Computed values

| Formula | Space group | Functional | High-frequency dielectric constant ε_∞ (r2SCAN) |
|---|---|---|---|
| Sr4Cu2O7 | P21/c | DFT-r2SCAN | 6.64 |